We ran HSE06 on r²SCAN geometries (VASP) on oxygen on a selenium site at an I2-type (0001) stacking fault in cadmium selenide [P6₃mc, #186] (charge 0, relative to its site in the bulk) (remark: not checked against measurements) and found that its relative defect energy ΔE at a cubic (k) site 0.4 Å from the fault mid-plane towards the anion-polar face is 0.028 eV, its segregation energy in a cubic-stacked layer 3.1 Å from the fault centre towards the cation face is 0.027 eV and its E_site (hexagonal stacking, 4.0 Å from the fault midplane toward the anion face) is -0.001 eV.
We ran r²SCAN (VASP) on As replacing B at the coherent twin interface with (111) twin plane in boron arsenide [F4̄3m, #216] (a rotation twin, charge 0, relative to its site in the bulk) (remark: not checked against measurements) and found that its E_site (hexagonal stacking, 1.1 Å from the fault midplane toward the anion face) is 0.052 eV, its segregation energy in a cubic-stacked layer 1.7 Å from the fault centre towards the cation face is -0.261 eV, its relative defect energy ΔE at a cubic (k) site 3.8 Å from the fault mid-plane towards the anion-polar face is 0.099 eV, its segregation energy in a cubic-stacked layer 4.5 Å from the fault centre towards the cation face is 0.040 eV and its relative defect energy ΔE at a cubic (k) site 6.6 Å from the fault mid-plane towards the anion-polar face is -0.002 eV.